Calculated properties

Formula  Space group  Case  Theory  Remark  Result
diamond cubic Si  Fd-3m  interstitial B, charge -1, no free-carrier scattering, 1e20 defects/cm³  PBEsol (partly with r²SCAN force constants) + T-matrix and Boltzmann transport  the same calculation in r2SCAN missed its lab check on dopants that give free carriers; rough, as its electronic state depends on the k-points; sensitive to a small gap between the defect's levels  mean phonon relaxation rate due to defect scattering at 1 THz 0.64 ns⁻¹; mean phonon relaxation rate due to defect scattering at 1.5 THz 4.7 ns⁻¹; mean phonon relaxation rate due to defect scattering at 2 THz 32 ns⁻¹; mean phonon relaxation rate due to defect scattering at 3 THz 120 ns⁻¹; mean phonon relaxation rate due to defect scattering at 4 THz 120 ns⁻¹; mean phonon relaxation rate due to defect scattering at 6 THz 130 ns⁻¹
ZnInGaO4  R3m  P on O's site, ordered model, (3 Ga + 1 Zn)-coordinated O site, charge +1, P relaxed off the site, no free-carrier scattering, 1e20 defects/cm³  PBEsol (partly with r²SCAN force constants) + T-matrix and Boltzmann transport  the same calculation in r2SCAN missed its lab check on dopants that give free carriers; the defect's scattering is probably a little low; the real, disordered material conducts heat much less well  mean phonon relaxation rate due to defect scattering at 0.5 THz 0.066 ns⁻¹; mean phonon relaxation rate due to defect scattering at 1 THz 1.2 ns⁻¹
cubic BAs  F-43m  B-site Na (NaB), 1×10²⁰ cm⁻³ defects in the -2 charge state, Na displaced on relaxation into an interstitial–vacancy-like pair, without phonon–carrier scattering  HSE06 (partly with r²SCAN force constants) + T-matrix and Boltzmann transport  the same calculation in r2SCAN missed its lab check on dopants that give free carriers; from a small supercell, whose images affect the defect strongly; rough, as a distortion around the defect is nearly unstable  mean phonon relaxation rate due to defect scattering at 1.5 THz 2.6 ns⁻¹; mean phonon relaxation rate due to defect scattering at 2 THz 62 ns⁻¹; mean phonon relaxation rate due to defect scattering at 3 THz 87 ns⁻¹; mean phonon relaxation rate due to defect scattering at 4 THz 140 ns⁻¹; mean phonon relaxation rate due to defect scattering at 6 THz 100 ns⁻¹; mean phonon relaxation rate due to defect scattering at 8 THz 99 ns⁻¹
beta-SiC  -  Si-site W (WSi), neutral charge state, spin moment 2 μ<sub>B</sub>, defect density 1×10²⁰ cm⁻³  r²SCAN + T-matrix and Boltzmann transport  this method missed its lab check; leaves out scattering by the defect's spin or reorientation  mean phonon relaxation rate due to defect scattering at 2 THz 5.4 ns⁻¹; mean phonon relaxation rate due to defect scattering at 3 THz 490 ns⁻¹; mean phonon relaxation rate due to defect scattering at 4 THz 170 ns⁻¹; mean phonon relaxation rate due to defect scattering at 6 THz 53 ns⁻¹; mean phonon relaxation rate due to defect scattering at 8 THz 70 ns⁻¹; mean phonon relaxation rate due to defect scattering at 12 THz 77 ns⁻¹
bixbyite In2O3  Ia-3  Sc on In's site, C2-symmetric In site, charge +2, no free-carrier scattering, 1e20 defects/cm³  PBEsol (partly with r²SCAN force constants) + T-matrix and Boltzmann transport  the same calculation in r2SCAN missed its lab check on dopants that give free carriers; the defect's scattering is probably a little low  mean phonon relaxation rate due to defect scattering at 0.5 THz 0.054 ns⁻¹; mean phonon relaxation rate due to defect scattering at 1 THz 0.79 ns⁻¹; mean phonon relaxation rate due to defect scattering at 1.5 THz 3.7 ns⁻¹; mean phonon relaxation rate due to defect scattering at 2 THz 13 ns⁻¹; mean phonon relaxation rate due to defect scattering at 3 THz 72 ns⁻¹; mean phonon relaxation rate due to defect scattering at 4 THz 78 ns⁻¹
zinc-blende GaAs  F-43m  interstitial Ta, charge +2, 3 unpaired electrons, no free-carrier scattering, 1e20 defects/cm³  PBEsol (partly with r²SCAN force constants) + T-matrix and Boltzmann transport  the same calculation in r2SCAN missed its lab check on dopants that give free carriers; the defect's scattering is probably a little low; leaves out scattering by the defect's spin or reorientation  mean phonon relaxation rate due to defect scattering at 0.5 THz 0.12 ns⁻¹; mean phonon relaxation rate due to defect scattering at 1 THz 2.9 ns⁻¹; mean phonon relaxation rate due to defect scattering at 1.5 THz 30 ns⁻¹; mean phonon relaxation rate due to defect scattering at 2 THz 86 ns⁻¹; mean phonon relaxation rate due to defect scattering at 3 THz 110 ns⁻¹; mean phonon relaxation rate due to defect scattering at 4 THz 27 ns⁻¹
wurtzite InN  P63mc  Ta on In's site, charge +2, no free-carrier scattering, 1e20 defects/cm³  r²SCAN + T-matrix and Boltzmann transport  this method missed its lab check on dopants that give free carriers; the defect's scattering is probably a little low  mean phonon relaxation rate due to defect scattering at 0.5 THz 0.014 ns⁻¹; mean phonon relaxation rate due to defect scattering at 1 THz 0.24 ns⁻¹; mean phonon relaxation rate due to defect scattering at 1.5 THz 1.4 ns⁻¹; mean phonon relaxation rate due to defect scattering at 2 THz 4.7 ns⁻¹; mean phonon relaxation rate due to defect scattering at 3 THz 21 ns⁻¹; mean phonon relaxation rate due to defect scattering at 4 THz 25 ns⁻¹
beta-Ga<sub>2</sub>O<sub>3</sub>  C2/m  Ga-site vanadium, octahedral Ga position, defect charge +2, N<sub>defect</sub> = 1 x 10^20 cm^-3, carrier scattering of phonons omitted  HSE06 (partly with r²SCAN force constants) + T-matrix and Boltzmann transport  the same calculation in r2SCAN missed its lab check on dopants that give free carriers; the defect's scattering is probably a little low; the change in the bonds probably reaches beyond the atoms calculated; the longest shear waves are probably too slow  mean phonon relaxation rate due to defect scattering at 1 THz 1.5 ns⁻¹
baddeleyite-type HfO<sub>2</sub>  -  O-site As (AsO), 3-fold O site, q = +5, relaxed to an off-site As_i–V_O-like geometry, no phonon–carrier scattering, defect density 1e20 cm⁻³  HSE06 (partly with r²SCAN force constants) + T-matrix and Boltzmann transport  the same calculation in r2SCAN missed its lab check on dopants that give free carriers; the defect's scattering is probably a little low; the host's anharmonic force constants fit less well than usual  mean phonon relaxation rate due to defect scattering at 1.5 THz 21 ns⁻¹; mean phonon relaxation rate due to defect scattering at 2 THz 120 ns⁻¹; mean phonon relaxation rate due to defect scattering at 3 THz 150 ns⁻¹; mean phonon relaxation rate due to defect scattering at 4 THz 160 ns⁻¹; mean phonon relaxation rate due to defect scattering at 6 THz 200 ns⁻¹; mean phonon relaxation rate due to defect scattering at 8 THz 200 ns⁻¹
zinc-blende GeSi  F-43m  S on Ge's site, ordered model, neutral, 1e20 defects/cm³  PBEsol (partly with r²SCAN force constants) + T-matrix and Boltzmann transport  the same calculation in r2SCAN missed its lab check; rough, as its electronic state depends on the k-points; the real, disordered material conducts heat much less well; the force constants are rough  mean phonon relaxation rate due to defect scattering at 0.5 THz 0.42 ns⁻¹; mean phonon relaxation rate due to defect scattering at 1 THz 10 ns⁻¹; mean phonon relaxation rate due to defect scattering at 1.5 THz 140 ns⁻¹; mean phonon relaxation rate due to defect scattering at 2 THz 200 ns⁻¹; mean phonon relaxation rate due to defect scattering at 3 THz 74 ns⁻¹; mean phonon relaxation rate due to defect scattering at 4 THz 60 ns⁻¹
wurtzite ZnO  P63mc  Sr on Zn's site, neutral, 1e20 defects/cm³  r²SCAN + T-matrix and Boltzmann transport  this method missed its lab check; the longest shear waves are probably too slow  mean phonon relaxation rate due to defect scattering at 0.5 THz 0.13 ns⁻¹; mean phonon relaxation rate due to defect scattering at 1 THz 2.5 ns⁻¹
MgO  Fm-3m  Sb on Mg's site, charge -1, no free-carrier scattering, 1e20 defects/cm³  PBEsol (partly with r²SCAN force constants) + T-matrix and Boltzmann transport  the same calculation in r2SCAN missed its lab check on dopants that give free carriers; the defect's scattering is probably a little low  mean phonon relaxation rate due to defect scattering at 2 THz 780 ns⁻¹; mean phonon relaxation rate due to defect scattering at 3 THz 400 ns⁻¹; mean phonon relaxation rate due to defect scattering at 4 THz 410 ns⁻¹; mean phonon relaxation rate due to defect scattering at 6 THz 340 ns⁻¹; mean phonon relaxation rate due to defect scattering at 8 THz 240 ns⁻¹; mean phonon relaxation rate due to defect scattering at 12 THz 280 ns⁻¹